{"compound": "Pca2_1 Hf0.5Zr0.5O2(001) ferroelectric capacitor with RuAl(110) top and bottom electrodes in short circuit", "system": "d = 8 cation planes, ordered, CsCl-type RuAl strained to the film, ideal abrupt interfaces, one domain, P counted from cubic fluorite, top-interface coverage of 1/2 added O per outermost cation, polarized toward the top interface", "method": "LDA on r²SCAN+rVV10 geometries", "remark": "not checked against measurements; includes any change in the interface's reconstruction", "ΔE vs. stoichiometric interface (ref. O2, 0 K, no correction) [eV per O added]": -4.20}
{"compound": "polar o-phase (Pca21) Hf0.5Zr0.5O2 (111) layer between two grounded Pt (111) contacts", "system": "6 cation planes thick, ordered alloy, fcc Pt strained to fit the film, abrupt single-domain model, polarization counted from cubic fluorite, with 1 O added for each outermost cation at its top interface, polarized toward the top interface", "method": "RPBE on r²SCAN+rVV10 geometries", "remark": "not checked against measurements; an electrode reconstructed; an energy is sensitive to the k-mesh; an electrode reconstructed in the reference capacitor; includes any change in the interface's reconstruction", "ΔE vs. stoichiometric interface (ref. O2, 0 K, no correction) [eV per O added]": -0.37}